Calculated properties

When CuK$_4$F$_6$ in I4/mmm is calculated with HSE06, the calculated smallest direct band-gap energy E$_g$,dir is 3.70 eV and the calculated density is 2.86 g/cm³.
When hexagonal Pb3CuSm5 in P6_3/mcm, #193 is calculated with PBEsol with Hubbard-I f levels, the calculated energy gap within Hubbard-I (either gapless or with a 4f level as a gap edge) is 0.0 eV.
We ran r2SCAN+D4 on Bi$_2$TeS$_2$ in C2/m and found that its atomic volume is 28.7 Å³ per atom.
When MgSr$_2$P$_2$ in Pnma is calculated with r2SCAN+rVV10, the total magnetic moment per atom is 0.00 μ_B/atom.
When Ta$_2$Zr$_4$C$_5$ in C2/m is calculated with r²SCAN, the enthalpy of formation is -0.92 eV atom⁻¹.
When tellurium diiodide in Pnma is calculated with r2SCAN+rVV10, the calculated energy band gap is 0.00 eV.
When InAuHo in P-62m is calculated with r²SCAN (remark: 4f moments left out), the total magnetic moment per atom is 0.00 μ_B/atom.
We ran PBE on tetragonal RhPa2Sb4 in P-4m2, #115 and found that its atomic volume is 25.3 Å³ per atom.
When PdK$_2$I$_6$ in P4/mnc is calculated with r2SCAN+rVV10, the calculated density is 4.78 g/cm³, the ΔE vs. competing phases is -1 meV atom⁻¹ and the cohesive energy per atom is 2.52 eV atom⁻¹.
Measurements on Al2O3 (C2/m) find a density of 3600 kg/m³ (θ, approximate value). Measurements on Al2O3 (phase not stated) find a cohesive energy of 3076 kJ/mol, or 6.3761 eV per atom (298 K, standard enthalpy of atomisation). When θ-aluminum oxide is calculated with r²SCAN, the calculated density is 3.62 g/cm³, the ΔE vs. competing phases is 20 meV atom⁻¹ and the cohesive energy per atom is 6.43 eV atom⁻¹.
In experiments on AlPO4 (α-quartz type, P3121), the longitudinal speed of sound is 5.29 km/s (298 K, Hill average from single-crystal constants, ultrasonic pulse), the transverse speed of sound is 3.55 km/s (298 K, Hill average from single-crystal constants, ultrasonic pulse) and the Debye temperature is 492.5 K (298 K, from elastic constants, ultrasonic pulse). When AlPO4 in I-4 is calculated with r2SCAN, from the elastic constants, the longitudinal elastic wave velocity of the polycrystalline aggregate is 4.91 km/s, the polycrystalline transverse sound velocity is 3.28 km/s and the elastic Debye temperature is 425 K.
When Sn$_2$Ga$_3$Zn$_3$Ni$_8$ in Pm-3m (spin-restricted) is calculated with r²SCAN, the bulk modulus B$_0$ is 164 GPa.
When Sn$_2$Ni$_2$La in P2$_1$/m is calculated with PBE, the calculated density is 7.92 g/cm³, the cohesive energy per atom is 4.58 eV atom⁻¹ and the density of states at the Fermi energy is 0.70 per eV per atom.
When SiO$_4$ in I4$_1$/amd is calculated with r²SCAN, the calculated energy band gap is 2.90 eV.
When Gd2UHfN4 in R3m is calculated with r²SCAN (remark: the magnetic order is undecided), the total magnetic moment per atom is 0.00 μ_B/atom.
When CrVO4-type indium(III) phosphate in Cmcm is calculated with r2SCAN0, the enthalpy of formation is -2.32 eV atom⁻¹.
We ran r²SCAN on Sn$_2$Mn$_4$Ac in P4$_2$/mnm and found that its calculated density is 7.33 g/cm³, its cohesive energy per atom is 3.56 eV atom⁻¹ and its density of states at the Fermi energy is 0.354 per eV per atom.
When VTaN$_3$ in Cmcm is calculated with r²SCAN (remark: the magnetic order is undecided), the maximum magnetic moment on an individual atom is 0.48 Bohr magnetons, the μ_0M_s is 0.00 T, the spin polarization ratio at the Fermi energy (absolute value) is 0.0 % and the energy change from FM to the most stable non-FM ordering is -4 meV per magnetic atom.
When Nb4Co5Sb5 in I-4 is calculated with r²SCAN, the calculated density is 8.32 g/cm³, the ΔE vs. competing phases is -145 meV atom⁻¹ and the cohesive energy per atom is 4.80 eV atom⁻¹.
When ScIn7 in Fm-3m is calculated with r²SCAN, the enthalpy of formation is -0.15 eV atom⁻¹.
When Cs$_2$Be$_2$S$_3$O$_{12}$ in Imm2 is calculated with r²SCAN, the enthalpy of formation is -1.93 eV atom⁻¹.
When CoZnF$_5$ in C2/c (spin-restricted) is calculated with r2SCAN+U, the calculated density is 4.60 g/cm³.
We ran r2SCAN+rVV10 on BiAgPo$_2$ in Pnma and found that its atomic volume is 31.2 Å³ per atom.
When vanadium(III) chloride in P6$_3$/mcm is calculated with r2SCAN+U+rVV10, the total magnetic moment per atom is 0.00 μ_B/atom.